- amorphous HfO2 with 6.7 OH per nm², then with OH replaced by F at 6.7 per nm², recoil ejection of HfF from the surface, Hf at z_top − 1.90 Å (z_top = highest atom), HfF kicked as one unit along the outward normal, bonded to the surface via 2 Hf-O and 3 Hf-F, A = 1.19 nm², T = 0 K: r2SCAN meta-GGA (remark: a learned potential made the glass) mean Bader charge ⟨q_O⟩ of its bonding partners before the recoil -1.27 e
- rearranged form of amorphous Al2O3 with OH, then modified (added HF: 0.9 per nm²), recoil ejection of AlF(OH) from the surface, kick along the outward normal to the group AlF(OH) as a whole, which has 2 Al-O bonds to the surface and whose Al lies 2.05 Å below the highest atom, 1.11 nm² cell at 0 K: r2SCAN meta-GGA (remark: a learned potential made the glass) mean Bader charge ⟨q_O⟩ of its bonding partners before the recoil -1.67 e